DFT results

1. clean Si(001)-(2×1) surface, εxx = εyy = +1.5%, reaction SiHCl3(g) → SiHCl2* + Cl* (dissociative adsorption; the two halves go to the two atoms of one dimer) at whichever two nearby dimer atoms give the lowest path (bare Si and bare Si), slab model with a 2.44 nm² lateral cell: HSE06-D3(BJ)//r2SCAN+rVV10 (remark: not checked against measurements) ΔE_ads before reaction (negative if bound) -0.52 eV, reaction energy from separated reactants to product -2.66 eV